First-principles data

We ran PBEsol on Sr2CoVO6 in P4/mmm (at 16 GPa) (remark: doubtful) and found that its magnetization M is 0.16 μB/atom.
We ran RPBE on ordered In0.5Sc0.5N in P4/mmm and found that its formation enthalpy is -0.57 eV/atom.